TbTiO3F [C2/m]; HSEsol; calculated density: 5.67 g/cm3; decomposition energy ΔE$_{d}$ (compound minus competing phases): 43 meV atom⁻¹
LaCu3Fe4O12 [Im-3]; r2SCAN; calculated density: 6.25 g/cm3; decomposition energy ΔE$_{d}$ (compound minus competing phases): -4 meV atom⁻¹; energy of cohesion: 5.00 eV per atom; D(E$_{F}$): 0.16 per eV per atom
Ba$_{2}$CuZn intermetallic [P6$_{3}$/mmc]; rev-vdW-DF2; calculated density: 4.64 g/cm3; decomposition energy ΔE$_{d}$ (compound minus competing phases): -2 meV atom⁻¹; D(E$_{F}$): 0.88 per eV per atom
SrAg$_{2}$ intermetallic [Imma]; revTPSS; calculated density: 6.76 g/cm3; D(E$_{F}$): 0.37 per eV per atom
Ta8Al [R-3]; r2SCAN+D4; calculated density: 15.32 g/cm3; decomposition energy ΔE$_{d}$ (compound minus competing phases): 79 meV atom⁻¹; D(E$_{F}$): 1.23 per eV per atom
strontium yttrium selenide SrY$_{2}$Se$_{4}$ [Pnma]; r2SCAN+rVV10; calculated density: 5.00 g/cm3; decomposition energy ΔE$_{d}$ (compound minus competing phases): -34 meV atom⁻¹; energy of cohesion: 5.34 eV per atom; vs experiment: density 5 g/cm³ (CaFe2O4 type, X-ray density)
Sc$_{3}$GeS$_{2}$ [C2/m]; r2SCAN; calculated density: 3.97 g/cm3; decomposition energy ΔE$_{d}$ (compound minus competing phases): 7 meV atom⁻¹; D(E$_{F}$): 0.29 per eV per atom
cubic SrSnO3 [Pm-3m]; r2SCAN; calculated density: 6.31 g/cm3; decomposition energy ΔE$_{d}$ (compound minus competing phases): 35 meV atom⁻¹; energy of cohesion: 5.16 eV per atom; vs experiment: SrSnO3 (orthorhombic, Pnma): density 6.56 g/cm³ (powder, X-ray density)
NbMoC [Fdd2]; r2SCAN; calculated density: 8.46 g/cm3; decomposition energy ΔE$_{d}$ (compound minus competing phases): 85 meV atom⁻¹; energy of cohesion: 6.92 eV per atom; D(E$_{F}$): 0.46 per eV per atom
calcium rhodium arsenide CaRhAs$_{2}$ [Pnma]; r2SCAN+rVV10; calculated density: 6.11 g/cm3; decomposition energy ΔE$_{d}$ (compound minus competing phases): 52 meV atom⁻¹; energy of cohesion: 4.43 eV per atom; D(E$_{F}$): 0.45 per eV per atom
strontium platinum germanide SrPtGe [Pnma]; r2SCAN; calculated density: 9.12 g/cm3; decomposition energy ΔE$_{d}$ (compound minus competing phases): 142 meV atom⁻¹; energy of cohesion: 4.64 eV per atom; D(E$_{F}$): 0.49 per eV per atom
magnesium mercury cadmium telluride MgHg$_{2}$Cd$_{2}$Te$_{5}$ [I$\bar{4}$m2]; r2SCAN+rVV10; calculated density: 6.22 g/cm3; decomposition energy ΔE$_{d}$ (compound minus competing phases): 4 meV atom⁻¹; energy of cohesion: 2.32 eV per atom